Calculated properties

O6Re2Sc(100) (P2_1/c), terminated by half a plane of O, with Sc beneath and, on the other side, terminated by half a plane of O, with O and Re beneath | DFT (r2SCAN) | averaged surface energy E_surf 1.99 J m-2 | average isotropic surface stress (positive = tensile) -0.2 N/m